Relaxed structures from a DFT study of the gas-phase protolysis NbCl5 + PH3 → Nb(PH2)Cl4 + HCl

They can include metastable forms and fragments. Learned potentials proposed many of the starting structures.

A free molecule (4 Cl, 2 H, 1 Nb and 1 P atoms, singlet), relaxed in ωB97X-D3(BJ):
8
pbc="F F F"
Nb 0.285 0.096 0.803
Cl 1.357 1.855 -0.209
Cl -0.605 1.36 2.449
Cl 2.148 -1.122 1.15
Cl -1.177 -1.645 1.109
P -0.932 0.171 -1.337
H -1.136 -1.184 -1.671
H 0.06 0.469 -2.295

The reactants' complex (5 Cl, 3 H, 1 Nb and 1 P atoms, singlet), relaxed in ωB97X-D3(BJ):
10
pbc="F F F"
Nb 0.192 0.352 1.111
Cl -1.47 -1.225 1.471
Cl 1.777 1.658 0.039
Cl -1.448 1.819 0.348
Cl 1.729 -1.372 1.131
Cl 0.416 1.14 3.218
P -0.213 -0.459 -1.379
H 0.064 0.482 -2.386
H -1.536 -0.813 -1.693
H 0.489 -1.581 -1.858
